{"formula": "HfTaN2", "sg": "P-6m2, #187", "case": "(11-20)-oriented surface, 9.0 Å thick film", "xc": "LDA", "work function Φ [eV]": 4.34}
{"formula": "TiGeSi", "sg": "C2/c, #15", "case": "(001)-oriented surface, 6.5 Å thick film", "xc": "LDA", "work function Φ [eV]": 4.08}
{"formula": "CuAl4", "case": "slab cut parallel to the (001) plane, around 12 Å thick, {311} surface in the parent cubic setting, substitutional In on the outermost Al sites", "xc": "PBE+D3(BJ)", "work function Φ [eV]": 3.93}
{"formula": "Nb2BP", "sg": "P63/mmc, #194", "case": "(11-20)-oriented surface, 5.0 Å thick film", "xc": "PBE", "work function Φ [eV]": 4.15}
{"formula": "CuAl3", "sg": "P-3m1, #164", "case": "(10-10)-oriented surface, 4.8 Å thick film", "xc": "PBE+D3(BJ)", "work function Φ [eV]": 4.50}
{"formula": "Ge3Si2C", "sg": "Imm2, #44", "case": "(100)-oriented surface, 5.5 Å thick film", "xc": "PW91", "work function Φ [eV]": 4.84}
{"formula": "RuGe2", "case": "(111) film, about 14 Å thick", "xc": "r²SCAN", "work function Φ [eV]": 4.72}
{"formula": "MgCdZn2O4", "sg": "Amm2", "case": "(010) surface, 12.0 Å film", "xc": "PBE+D4", "work function Φ [eV]": 5.38}
{"formula": "NbS (niobium(II) sulfide)", "sg": "P-6m2, #187", "case": "(11-20)-oriented surface, 4.9 Å thick film", "xc": "MS2", "work function Φ [eV]": 3.95}
{"formula": "MnFePdNi", "sg": "Ama2", "case": "(100) surface, 4.3 Å film", "xc": "PBE", "work function Φ [eV]": 4.51}
{"formula": "ZrReSi", "sg": "P-62m", "case": "(10-10) surface, 18.0 Å film", "xc": "r²SCAN", "work function Φ [eV]": 4.00}
{"formula": "LaRu2As2", "sg": "I4/mmm, #139", "case": "(100)-oriented surface, 6.3 Å thick film", "xc": "PBEsol", "work function Φ [eV]": 4.06}
{"formula": "PtIn2", "case": "slab cut parallel to the (111) plane, approximately 15 Å thick, with Sn on the outermost In sites", "xc": "LDA", "work function Φ [eV]": 4.55}
{"formula": "TaN", "sg": "P63/mmc", "case": "(10-10) surface, 7.6 Å film", "experiment": "TaN (phase not stated): work function 4.3 eV (film, approximate, gate metal)", "xc": "LDA", "work function Φ [eV]": 4.64}
{"formula": "TaMoS4", "case": "P_S center (next to 1 Mo and 2 Ta) in a sheet, 12.5% P-doped", "xc": "PBE", "remark": "doubtful", "work function Φ [eV]": 5.92}
{"formula": "InAlNSb", "sg": "P3m1", "case": "(11-20) surface, 5.8 Å film", "xc": "PBEsol", "work function Φ [eV]": 4.77}
{"formula": "IrCoAl2", "sg": "Fm-3m, #225", "case": "(110)-oriented surface, 16.5 Å thick film", "xc": "PBEsol", "work function Φ [eV]": 4.99}
{"formula": "VSSe", "sg": "P3m1, #156", "case": "ultrathin sheet, 3 layers thick", "xc": "LDA", "remark": "doubtful", "work function Φ [eV]": 5.08}
{"formula": "NbWSi4", "sg": "P21/m, #11", "case": "(010)-oriented surface, 9.1 Å thick film", "xc": "PBE", "work function Φ [eV]": 4.27}
{"formula": "Mg2Sc", "sg": "P63/mmc", "case": "(10-10) surface, 5.5 Å film", "xc": "AM05", "work function Φ [eV]": 2.76}
{"formula": "TmZn", "sg": "Pm-3m", "case": "(110) surface, 4.9 Å film", "xc": "r²SCAN", "work function Φ [eV]": 3.33}
{"formula": "AuAg2", "sg": "P-3m1", "case": "(10-11) surface, 9.6 Å film", "xc": "PBE", "work function Φ [eV]": 4.63}
{"formula": "NiCuAl2", "sg": "P4/mmm, #123", "case": "(110)-oriented surface, 8.3 Å thick film", "xc": "r²SCAN", "work function Φ [eV]": 4.81}
{"formula": "PbSn3O8", "sg": "Cmmm, #65", "case": "(010)-oriented surface, 3.4 Å thick film", "xc": "PBEsol", "work function Φ [eV]": 6.35}